free-standing (100) slab of monoclinic (P21/c) HfO2 with 6 cation layers, adsorbate-free (1 × 2) surface unit cell
functional: HSE06 on r²SCAN+rVV10 geometries
remark: not checked against measurements; the k-mesh can miss a band edge
ionisation energy I (mean of top and bottom faces): 8.28 eV
E_vac − E_CBM averaged over both faces: 3.02 eV
calculated band-gap energy (counting any surface states): 5.2 eV